Formula, Case, Method, Nearest-neighbor Au-O distance (charge state +4) [Å], "Distance of the Au atom from the lattice site, charge +4 [Å]", Nearest-neighbor Au-O distance (charge state +3) [Å], "Distance of the Au atom from the lattice site, charge +3 [Å]", Nearest-neighbor Au-O distance (charge state +2) [Å], "Distance of the Au atom from the lattice site, charge +2 [Å]"
hexagonal lanthanum oxide, Au_La, DD-RSH-CAM, 2.02, 0.21, 1.97, 1.12, 1.97, 1.07